| formula | symmetry | measured | functional | result |
|---|---|---|---|---|
| C8H20N22O6 | P-1 | - | r2SCAN+rVV10 shifted to the HSE06 gap | n(589 nm) at 24° from the a axis 1.64; index of refraction at 589 nm for light polarized 50° from the c-axis 1.74; RI at 589 nm (vibration direction 36° from b) 2.03 |
| UAlNaO5 | C2/c | - | r2SCAN shifted to the HSE06 gap + SOC | real part of the refractive index for E ∥ b at 589 nm 1.90; n(589 nm) at 9° from the a axis 1.91; principal refractive index at 589 nm (axis nearly normal to the ab plane) 1.97 |
| ZrBi3Ag3Se8 | R-3m | - | r2SCAN shifted to the HSE06 gap + SOC | RI at 589 nm (polarization ⊥ c) 4.74; index of refraction for c-polarized light (589 nm) 4.98 |
| BaK2I4 | C2/m | - | r2SCAN+rVV10 shifted to the HSE06 gap | n(589 nm) at 21° from the a axis 1.78; real part of the refractive index for E ∥ b at 589 nm 1.79; index of refraction at 589 nm for light polarized 46° from the c-axis 1.81 |
| silver nitrate | R-3c | AgNO3 (Pbca): refractive index 1.729 (at 589 nm) | r2SCAN shifted to the HSE06 gap | RI at 589 nm (polarization ⊥ c) 2.06; index of refraction for c-polarized light (589 nm) 1.62 |
| Na4Ba3As4 | Immm | - | r2SCAN+rVV10 shifted to the HSE06 gap | a-axis refractive index at 589 nm 3.33; real part of the refractive index for E ∥ b at 589 nm 3.35; index of refraction for c-polarized light (589 nm) 3.22 |
| TiSc2Li2S6 | C2/m | - | r2SCAN shifted to the HSE06 gap | index of refraction at 589 nm for light polarized perpendicular to the ab-plane 2.78; a-axis refractive index at 589 nm 3.33; real part of the refractive index for E ∥ b at 589 nm 3.39 |
| RbPaSnS4 | Imma | - | r2SCAN+rVV10 shifted to the HSE06 gap | a-axis refractive index at 589 nm 2.81; real part of the refractive index for E ∥ b at 589 nm 2.83; index of refraction for c-polarized light (589 nm) 2.81 |
| RbAsClF3 | P-1 | - | r2SCAN shifted to the HSE06 gap | n(589 nm) at 49° from the a axis 1.56; n(589 nm) at 41° from the a axis 1.70; RI at 589 nm (vibration direction 28° from b) 1.71 |
| C9H7ClN2O2 | P-1 | - | r2SCAN+rVV10 shifted to the HSE06 gap | RI at 589 nm (vibration direction 44° from b) 1.61; n(589 nm) at 34° from the a axis 2.12; index of refraction at 589 nm for light polarized 20° from the c-axis 2.36 |
| ReCa2RbN4 | Pmn21 | - | r2SCAN shifted to the HSE06 gap | a-axis refractive index at 589 nm 2.28; real part of the refractive index for E ∥ b at 589 nm 2.29; index of refraction for c-polarized light (589 nm) 2.28 |
| Sb2TeS2 | C2/m | - | r2SCAN+rVV10 shifted to the HSE06 gap | index of refraction at 589 nm for light polarized 56° from the c-axis 3.40; n(589 nm) at 25° from the a axis 4.65; real part of the refractive index for E ∥ b at 589 nm 4.94 |
| Na3SiH7 | C2/m | - | r2SCAN shifted to the HSE06 gap | index of refraction at 589 nm for light polarized 42° from the c-axis 1.78; real part of the refractive index for E ∥ b at 589 nm 1.79; n(589 nm) at 39° from the a axis 1.81 |
| CaBr2·4H2O | P-1 | - | r2SCAN+rVV10 shifted to the HSE06 gap | n(589 nm) at 41° from the a axis 1.66; index of refraction at 589 nm for light polarized 38° from the c-axis 1.70; RI at 589 nm (vibration direction 45° from b) 1.71 |
| ZnSb2O4 | P42/mbc | - | r2SCAN shifted to the HSE06 gap | RI at 589 nm (polarization ⊥ c) 2.16; index of refraction for c-polarized light (589 nm) 2.22 |
| Ca3AlAs3 | Cmce | - | r2SCAN+rVV10 shifted to the HSE06 gap | a-axis refractive index at 589 nm 3.46; real part of the refractive index for E ∥ b at 589 nm 3.30; index of refraction for c-polarized light (589 nm) 3.44 |